Simulation summary

We ran r²SCAN on Ca3Pd2Au2Ge4 (Immm) and found that its absolute value of eQV_zz/h at the gold nucleus is 461 MHz and its highest Au NQR frequency is 234 MHz.

We ran r2SCAN+rVV10 on the 197Au Mössbauer effect in monoclinic NpAuI6 (C2/m, No. 12) and found that its Au quadrupole splitting is 0.72 mm/s, its main component V_zz of the EFG tensor at Au is 6.45 ×10²¹ V/m² and its asymmetry parameter of the electric field gradient at Au is 0.56.

When valence-band holes in monoclinic HfAg2Ba2Se5 (C2/m, No. 12) is calculated with r2SCAN + spin-orbit coupling (remark: The undoped crystal's own electrons and holes change the coefficient by 10 μV/K or more up to 10¹⁸ per cm³ at 600 K and up to 10¹⁹ at 900 K, and the second set's often at heavier doping and lower temperature too. Those values, of which some even have their sign reversed, hang on the gap, and on giving electrons and holes the same relaxation time. r2SCAN usually makes a gap too narrow. HSE06 gives these bands a gap of 0.85 eV), the maximum power factor per unit relaxation time (PF/τ) for Seebeck magnitudes ≥ 100 μV/K at 900 K is 16 ×10¹⁰ W/(m K² s).

When monoclinic BiIrSr4 (C2/c, No. 15) is calculated with r²SCAN, the main component V_zz of the EFG tensor at Ir is -19.7 ×10²¹ V/m², the asymmetry parameter of the electric field gradient at Ir is 0.54, the absolute value of eQV_zz/h at the iridium nucleus is 389 MHz, the highest Ir NQR frequency is 204 MHz and the main component V_zz of the EFG tensor at Bi is 20.2 ×10²¹ V/m².

We ran r²SCAN on tetragonal AgCaSr (I4mm, No. 107) and found that its bare plasma frequency ω_pl is 4.06 eV, its r.m.s. Fermi speed is 5.76 ×10⁵ m/s, its electrical resistivity times electron MFP is 19.2 ×10⁻¹⁶ Ω m², its ω_p,min is 3.72 eV, its maximum plasma frequency is 4.23 eV and its ρλ product along the best axis is 17.1 ×10⁻¹⁶ Ω m².

When the 193Ir Mössbauer spectrum of Y3RhIr2Sn3 (P-62m) is calculated with r²SCAN, the Ir quadrupole splitting is 6.90 mm/s, the main component V_zz of the EFG tensor at Ir is 44.8 ×10²¹ V/m² and the asymmetry parameter of the electric field gradient at Ir is 0.00.

When La2PdPt6B (R-3m) is calculated with r²SCAN, the main component V_zz of the EFG tensor at Pt is -27.7 ×10²¹ V/m², the asymmetry parameter of the electric field gradient at Pt is 0.44 and the main component V_zz of the EFG tensor at B is -0.14 ×10²¹ V/m².

When Ga2AlSb3 (I-4m2) is calculated with r2SCAN+rVV10, the Ga RMS displacement per axis at 298 K is 0.110 Å, the Al RMS displacement per axis at 298 K is 0.109 Å and the Sb RMS displacement per axis at 298 K is 0.102 Å.

We ran r²SCAN on tetragonal PtRhMn2 (I4/mmm, No. 139) and found that its main component V_zz of the EFG tensor at Pt is 8.83 ×10²¹ V/m² and its asymmetry parameter of the electric field gradient at Pt is 0.00.

We ran r²SCAN on B8 aluminum arsenide and found that its lowest volume plasmon energy E_p is 18.05 eV and its hyperbolic window width is 0.00 eV.

When monoclinic V2MnTe4 (C2/m, No. 12) is calculated with r2SCAN + spin-orbit coupling, the orbital magnetic moment of manganese with spins along [−0.06 0 1] is 0.040 Bohr magnetons, the orbital magnetic moment of vanadium with spins along [−0.06 0 1] is -0.005 Bohr magnetons and the m_orb(Mn) for M ∥ b is 0.036 Bohr magnetons.

We ran r2SCAN+rVV10 on SrCuAs(0001) (P63/mmc) on a Sb2Te2Se(0001) (R-3m) substrate and found that its interface dipole barrier is -1.85 eV.